Calculated properties

| crystal | symmetry | system | method | result |
|---|---|---|---|---|
| cubic RhSn2 | Fm-3m, no. 225 | -2% biaxial strain parallel to (001) | WC | density of states within about 0.2 eV of the Fermi level 0.379 states/eV per atom; mean Fermi velocity 8.257 10⁵ m/s; energy relative to the unstrained cell 7.986 meV/atom; mean in-plane stress, positive in tension -3.095 GPa |
| Mo3Cu | P2/m | - | MS-PBEl | density of states within about 0.2 eV of the Fermi level 0.723 states/eV per atom; mean Fermi velocity 4.103 10⁵ m/s |
| La2PdCuGe2 | P-6m2 | - | r2SCAN+SOC | density of states within about 0.2 eV of the Fermi level 0.487 states/eV per atom |
| cubic CaAgLaGa | F-43m, no. 216 | - | HSE06 | density of states within about 0.2 eV of the Fermi level 0.514 states/eV per atom; mean Fermi velocity 5.262 10⁵ m/s |